Computed values

[LDA] Y8BTe4S3 in R-3m, #166, C_S, sublattice concentration 1/6 (remark: doubtful: it includes the strain energy of another functional's geometry): energy of substitution = 3.8 eV